crystal, symmetry, system, functional, cell volume per atom [Å^3/atom]
Rb2LiPF6, Fm-3m, -, r2SCAN meta-GGA, 14.1
Pb2RuTaO6, P4/mmm, under 15 GPa pressure, SevenNet-0 (machine-learned potential), 12.4